First-principles data

We ran r²SCAN on HSE06 geometries on the As_{Si}–Al_{Si} pair in low quartz (silicon dioxide) (charge +1, spin 1/2, about C1 symmetry, nucleus: O with 2 Si at 1.60 to 1.63 Å, 2.62 Å from the atom with the most spin) (remark: HSE06, which gave the structure, may spread the hole too far; in a test radical the isotropic part was over 25% off the all-electron value) and found that its ¹⁷O Fermi contact term is -2.75 MHz and its electron–nuclear dipolar coupling constant T for ¹⁷O (A∥ = A_iso + 2T) is -5.11 MHz.
We ran DD-PBE0 on HSE06 geometries on the V_{O}–Al_{Hf} pair in monoclinic hafnium dioxide (space group #14) (charge +2, spin 1/2, on the O site with 3 Hf at a mean 2.08 Å, about C1 symmetry, nucleus: O with 1 Al at 1.86 Å and 1 Hf at 2.13 Å, with the most spin) and found that its ¹⁷O Fermi contact term is -50.1 MHz, its electron–nuclear dipolar coupling constant T for ¹⁷O (A∥ = A_iso + 2T) is -122 MHz, its ¹⁷O quadrupole coupling constant is -12.3 MHz and its atomic spin population (Voronoi partitioning) is 0.796 electrons.
When a vacancy of O next to interstitial H in alpha-Al2O3 (space group R-3c) (charge 0, spin 1/2, about C1 symmetry, nucleus: O with 4 Al at 1.85 to 1.96 Å, 1.87 Å from the atom with the most spin) is calculated with HSE06 (remark: this charge is never the stable one), the ¹⁷O Fermi contact term is -42.6 MHz, the electron–nuclear dipolar coupling constant T for ¹⁷O (A∥ = A_iso + 2T) is -3.72 MHz, the ¹⁷O quadrupole coupling constant is 2.34 MHz, the asymmetry parameter of the electric-field-gradient (EFG) tensor is 0.50, the atomic spin population (Voronoi partitioning) is 0.030 electrons and the net s-electron spin within the atom's projector augmented-wave sphere is 0.004 electrons.
When the Hᵢ–C_{O} pair in monoclinic zirconium oxide (space group #14) (charge 0, spin 1/2, on the O site with 3 Zr at a mean 2.09 Å, about C1 symmetry, nucleus: O with 4 Zr at 2.17 to 2.31 Å, 2.91 Å from the atom with the most spin) is calculated with DD-PBE0 on HSE06 geometries (remark: this charge is never the stable one), the ¹⁷O Fermi contact term is -9.18 MHz, the electron–nuclear dipolar coupling constant T for ¹⁷O (A∥ = A_iso + 2T) is -3.20 MHz and the atomic spin population (Voronoi partitioning) is 0.022 electrons.